DFT (PBE) gives RuRhCo2 in Cm (-1% biaxial strain in the (010) plane) a longest center-to-vertex distance in the Co coordination polyhedron of 2.671 Å and a relative change in the (010) interplanar spacing of 0.841 %.

DFT (PBE) predicts that BaSrCaMgSi$_{2}$O$_{8}$ in #156 (under uniaxial strain of +1.5% in the [0001] direction) (remark: doubtful) has a hole effective mass (harmonic mean over directions) of 2.872 mₑ.

DFT (PBE) gives MnCoNi6 in P4/mmm (+1.5% uniaxial strain along [001]) a ⟨ε$_{⊥}$⟩ of -0.519 %.

DFT (PBE) predicts that Sr$_{2}$RhO$_{2}$S$_{2}$ in #44 (under biaxial strain of +3% in the (001) plane) has an atomic volume of 19 Å^3/atom.

DFT-LDA predicts that InAl3O6 in Cm (on the lattice of GaAl3O6) (remark: doubtful) has a hole effective mass (harmonic mean over directions) of 0.978 mₑ.

rev-vdW-DF2 predicts that WHfSe4 in P3m1 has a near-Fermi-level density of states (DOS, window half-width ≈ 0.2 eV) of 0.317 states/eV per atom.

PET-OMat-S (machine-learned potential) predicts that NiB in Pm-3m has a polycrystalline longitudinal elastic wave velocity v$_{l}$ of 6.809 km/s, a S-wave velocity of the polycrystalline material of 2.500 km/s and a Debye temperature from elastic wave velocities of 423.6 K.

PBEsol+U predicts that GaTiTaO6 in P42nm has a hole effective mass (harmonic mean over directions) of 1.753 mₑ.

DFT (PBE) gives GaAlNAs in #25 (under biaxial strain of +2.25% in the (001) plane) a near-Fermi-level density of states (DOS, window half-width ≈ 0.2 eV) of 0.126 states/eV per atom, a strain energy of 5.872 meV/atom and a mean in-plane normal stress in the tension-positive convention of 2.645 GPa.

r2SCAN meta-GGA gives Mo$_{2}$Ti$_{2}$CN$_{3}$ in #160 a D$_{calc}$ of 7.143 g/cm^3, a mean nearest-neighbour (NN) spacing of 2.114 Å, a unit cell dimension a of 3.019 Å, a unit-cell edge length c of 30.18 Å and a ⟨d$_{NN}$⟩ (Mo site, 6-fold coordination) of 2.194 Å.

DFT (PBE) gives lead scandium niobium oxide (PbSc$_{2}$NbO$_{6}$) in #155 a density of states at the Fermi energy of 0.604 states/eV per atom.

DFT (PBE) predicts that ordered In0.5Ga0.5AlO3 in #146 has a CBM effective mass of 0.31 mₑ.

DFT-LDA gives AuSbAsCl in #156 (at 2 GPa) a near-Fermi-level density of states (DOS, window half-width ≈ 0.4 eV) of 0.432 states/eV per atom.

DFT (PBE) predicts that gold vanadium oxide (Au$_{4}$VO$_{4}$) in #121 has a near-Fermi-level density of states (DOS, window half-width ≈ 0.2 eV) of 0.334 states/eV per atom.

r2SCAN meta-GGA gives intermetallic Fe$_{6}$Co$_{5}$Ni in #65 (under biaxial strain of -0.5% in the (001) plane) a near-Fermi-level density of states (DOS, window half-width ≈ 0.4 eV) of 0.619 states/eV per atom, a degree of spin polarisation around E$_{F}$ of -57.05 %, a highest spin moment of any atom of 3.087 Bohr magnetons, a strain energy of 0.394 meV/atom and a mean in-plane normal stress in the tension-positive convention of -1.139 GPa.

HSE06@PBE gives a sheet of InS (+0.75% uniaxial strain in its plane, at right angles to a shortest lattice vector) a calculated bandgap energy of 2.8 eV.